[r2SCAN meta-GGA] La7In [Fm-3m]: imaginary part of the interband dielectric function at 0.5 eV = 156, imaginary part of the interband dielectric function at 0.75 eV = 100, imaginary part of the interband dielectric function at 1 eV = 78, imaginary part of the interband dielectric function at 1.25 eV = 38, imaginary part of the interband dielectric function at 1.5 eV = 28, imaginary part of the interband dielectric function at 2 eV = 23
[r2SCAN meta-GGA] tetragonal Zr2VNi intermetallic [P4/mmm, #123]: imaginary part of the interband dielectric function at 3 eV = 16, imaginary part of the interband dielectric function at 5 eV = 11
[r2SCAN meta-GGA] tetragonal CaIr2Zn9 intermetallic [I41/amd, #141]: imaginary part of the interband dielectric function at 3 eV = 12, imaginary part of the interband dielectric function at 5 eV = 5.1
[r2SCAN meta-GGA] rhombohedral zirconium tin carbide (Zr5Sn2C3) [R-3m, #166]: imaginary part of the interband dielectric function at 0.5 eV = 39, imaginary part of the interband dielectric function at 0.75 eV = 28, imaginary part of the interband dielectric function at 1 eV = 25, imaginary part of the interband dielectric function at 1.25 eV = 22, imaginary part of the interband dielectric function at 1.5 eV = 19, imaginary part of the interband dielectric function at 2 eV = 18
[r2SCAN meta-GGA] monoclinic RhSbTe [P21/c, #14]: imaginary part of the interband dielectric function at 3 eV = 22, imaginary part of the interband dielectric function at 5 eV = 8.3
[r2SCAN meta-GGA] rhombohedral Sc3Ni7Cu2 intermetallic [R-3m, #166]: imaginary part of the interband dielectric function at 3 eV = 11, imaginary part of the interband dielectric function at 5 eV = 8.4
[r2SCAN meta-GGA] tetragonal NbVCrRu intermetallic [P4mm, #99]: imaginary part of the interband dielectric function at 3 eV = 31, imaginary part of the interband dielectric function at 5 eV = 13
[r2SCAN meta-GGA] monoclinic Cu2Ge2AsP3 [C2, #5]: imaginary part of the interband dielectric function at 0.5 eV = 36, imaginary part of the interband dielectric function at 0.75 eV = 20, imaginary part of the interband dielectric function at 1 eV = 14, imaginary part of the interband dielectric function at 1.25 eV = 8.7, imaginary part of the interband dielectric function at 1.5 eV = 8.3, imaginary part of the interband dielectric function at 2 eV = 2.6
[r2SCAN meta-GGA] tetragonal Zr3Fe2Co intermetallic [P4/mmm, #123]: imaginary part of the interband dielectric function at 0.5 eV = 32, imaginary part of the interband dielectric function at 0.75 eV = 19, imaginary part of the interband dielectric function at 1 eV = 17, imaginary part of the interband dielectric function at 1.25 eV = 17, imaginary part of the interband dielectric function at 1.5 eV = 19, imaginary part of the interband dielectric function at 2 eV = 22
[r2SCAN+rVV10] rhombohedral calcium aluminum carbide (CaAlC) [R-3m, #166]: imaginary part of the interband dielectric function at 0.5 eV = 23, imaginary part of the interband dielectric function at 0.75 eV = 11, imaginary part of the interband dielectric function at 1 eV = 4.8, imaginary part of the interband dielectric function at 1.25 eV = 6.6, imaginary part of the interband dielectric function at 1.5 eV = 5.7, imaginary part of the interband dielectric function at 2 eV = 6.3
[r2SCAN meta-GGA] orthorhombic Y3Mg9Ag2 intermetallic [Immm, #71]: imaginary part of the interband dielectric function at 0.5 eV = 135, imaginary part of the interband dielectric function at 0.75 eV = 61, imaginary part of the interband dielectric function at 1 eV = 31, imaginary part of the interband dielectric function at 1.25 eV = 19, imaginary part of the interband dielectric function at 1.5 eV = 15, imaginary part of the interband dielectric function at 2 eV = 10
[r2SCAN meta-GGA] cubic Sc2NiPt intermetallic [Fm-3m, #225]: imaginary part of the interband dielectric function at 0.5 eV = 53, imaginary part of the interband dielectric function at 0.75 eV = 20, imaginary part of the interband dielectric function at 1 eV = 11, imaginary part of the interband dielectric function at 1.25 eV = 6.9, imaginary part of the interband dielectric function at 1.5 eV = 6.6, imaginary part of the interband dielectric function at 2 eV = 6.6
[r2SCAN meta-GGA] rhombohedral Sc4C2O [R-3m, #166]: imaginary part of the interband dielectric function at 3 eV = 8.0, imaginary part of the interband dielectric function at 5 eV = 6.7
[r2SCAN meta-GGA] HfPdAgZn [F-43m]: imaginary part of the interband dielectric function at 0.5 eV = 84, imaginary part of the interband dielectric function at 0.75 eV = 59, imaginary part of the interband dielectric function at 1 eV = 32, imaginary part of the interband dielectric function at 1.25 eV = 19, imaginary part of the interband dielectric function at 1.5 eV = 13, imaginary part of the interband dielectric function at 2 eV = 6.4
[r2SCAN+rVV10] hexagonal GaBi2 intermetallic [P6/mmm, #191]: imaginary part of the interband dielectric function at 0.5 eV = 66, imaginary part of the interband dielectric function at 0.75 eV = 49, imaginary part of the interband dielectric function at 1 eV = 40, imaginary part of the interband dielectric function at 1.25 eV = 26, imaginary part of the interband dielectric function at 1.5 eV = 32, imaginary part of the interband dielectric function at 2 eV = 13
[r2SCAN meta-GGA] tetragonal BaAgIn3 intermetallic [I4mm, #107]: imaginary part of the interband dielectric function at 3 eV = 12, imaginary part of the interband dielectric function at 5 eV = 3.7